First-principles data

compound	functional	energy change from the start [eV]
Si: silicon with 1 P added and 3 Si removed, in charge state −1, structure d1e729	r²SCAN	-0.60
HfO2: monoclinic HfO2 with 1 Ti added, and 1 Hf and 1 O removed, structure 2f652e	PBEsol	-0.37
SiO2: α-quartz with 1 N and 3 H added, in charge state +1, structure f2759e	PBEsol	-1.23